First-principles data

TiC (Fm3̄m, #225), substitutional Ge impurity at the C site by r²SCAN → Ge Bader charge -0.89 e, μ(Ge) 0 μ_B, relaxation volume 12.5 Å^3, minimum Ge-Ti distance 2.35 Å
added Ge atom in a-SiOCN (11% H), charge +1 e, most stable site in each amorphous cell, cell-averaged by r²SCAN (remark: the glass is a bond-switching model) → q_Bader(Ge) 0.70 e, total magnetic moment 1 μ_B
diamond-cubic Ge (Fd3̄m, #227), substitutional Bi atom next to a substitutional P atom, at the experimental lattice parameters, charge state 0 by r²SCAN → ⟨q_Bader⟩ over 3 Ge atoms at 2.6 Å from the defect centre 0.15 e, ⟨q_Bader⟩ over 3 Ge atoms at 3.9 Å from the defect centre -0.05 e, ⟨q_Bader⟩ over 2 Ge atoms at 4.0 Å from the defect centre 0.00 e, ⟨q_Bader⟩ over 3 Ge atoms at 4.3 Å from the defect centre 0.03 e, ⟨q_Bader⟩ over 3 Ge atoms at 4.9 Å from the defect centre 0.01 e, ⟨q_Bader⟩ over 3 Ge atoms at 6.4 Å from the defect centre -0.02 e
(100)-oriented Si₀.₅Ge₀.₅ with a bare surface (tilted dimers, p(2×2) superstructure), surface Ge atom (bonded to 2 Ge and Si, and to C of the adsorbate; 0.4 Å below the adsorbate-free surface's top heavy atom) beside reacted InMe3 (split into CH3In (on Ge and Si), CH3 (on Ge) and CH3 (on Si)), at a coverage of 0.82/nm² by r2SCAN on r2SCAN+rVV10 geometries (remark: one random arrangement of the alloy; other products may be lower) → Bader charge on Ge in the ground state 0.35 e, Bader atomic charge q(Ge) in the core-hole final state, hole charge counted -0.07 e